β-AuTi3 (Pm-3n) by DFT-PBEsol => DOS within ~0.2 eV of E_F 0.954 states/eV per atom
C40 vanadium disilicide (P6222) by DFT-r2SCAN => DOS within ~0.2 eV of E_F 0.549 states/eV per atom
TaSiCSn (Pmm2) by DFT-PBE => DOS within ~0.2 eV of E_F 0.579 states/eV per atom, mean magnitude of the group velocity on the Fermi surface 3.533 10⁵ m/s
CrAuS2 (P-3m1) by r2SCAN+rVV10 (remark: doubtful) => DOS within ~0.2 eV of E_F 0.089 states/eV per atom, spin polarization near the Fermi level 61.81 %
Ti2Ni2GeSi3 (Pm), +1% biaxial strain in the (001) plane by DFT (LDA) => DOS within ~0.2 eV of E_F 0.598 states/eV per atom, ΔE vs. the undeformed cell 1.914 meV atom⁻¹, avg. in-plane stress (+ = tension) 2.196 GPa
HfVS4, sheet by DFT-r2SCAN => DOS within ~0.2 eV of E_F 0.280 states/eV per atom, spin polarization near the Fermi level 93.37 %, max. atomic spin moment m_s 1.151 μB
Al2CuIr (P4/mmm), pressurized to 4 GPa by DFT-PBEsol => DOS within ~0.2 eV of E_F 0.261 states/eV per atom, mean magnitude of the group velocity on the Fermi surface 7.195 10⁵ m/s
Sn2Ni2CuAg3 (P-4m2), ε_[100] = +1.6%, uniaxial by DFT (LDA) => DOS within ~0.2 eV of E_F 0.467 states/eV per atom
Ni4CoGd (Cmmm) by WC => DOS within ~0.2 eV of E_F 1.191 states/eV per atom, spin polarization near the Fermi level -51.04 %, max. atomic spin moment m_s 6.853 μB
Cr2TiGe6 (C222), -3% biaxial strain parallel to (001) by DFT-PBEsol (remark: doubtful) => DOS within ~0.2 eV of E_F 0.319 states/eV per atom, spin polarization near the Fermi level -33.03 %
Rb2Sn2H5Br (P4/mmm) by DFT (LDA) (remark: doubtful) => DOS within ~0.2 eV of E_F 0.084 states/eV per atom
barium disilicide (P6/mmm), pressurized to 1 GPa by RPBE => DOS within ~0.2 eV of E_F 0.645 states/eV per atom